{"formula": "Sc2InN3", "sg": "C2/c", "xc": "DD-r²SCANH", "calculated Eg [eV]": 2.57}
{"formula": "BaAg2Ge2", "sg": "I4/mmm", "xc": "r²SCAN-L", "calculated Eg [eV]": 0.00}
{"formula": "ZrS2Br2", "sg": "C2/m", "case": "(001)-plane biaxial strain: +2%", "xc": "HSE06+D3", "calculated Eg [eV]": 2.36}
{"formula": "YAlN2", "sg": "P3m1", "case": "-1% biaxial strain in the (10-10) plane", "xc": "HSE06 hybrid DFT", "calculated Eg [eV]": 2.91}